Simulation summary

crystal & space group & case & theory & result \\
\hline
Fe2CoPd & P4/mmm & (110) surface, 3.8 Å film & PBEsol & mean NN distance 2.387 Å; vertical distance between the film's topmost and bottommost nuclei 1.913 Å; minimum nearest-neighbour distance 2.313 Å \\
Hf3Sn3N8 & R-3m & - & PBE & calculated HOMO-LUMO gap 0.070 eV \\
ZnCdGa4O8 & F-43m & - & MACE-MPA-0 (machine-learned potential) & GH 60.18 GPa; aggregate Young's modulus Y (VRH) 160.2 GPa; max. Γ phonon freq. (computed cell) 700.5 cm⁻¹; ΔH_mix relative to CdGa2O4 (Fd-3m) and ZnGa2O4 (Fd-3m) 9.636 meV atom⁻¹; ν_VRH 0.331; polycrystalline P-wave velocity 6.245 km s⁻¹ \\
tetragonal AgGaS2(110) slab & - & d_slab = 6.1 Å & r2SCAN & conduction band minimum below the vacuum level 3.8 eV \\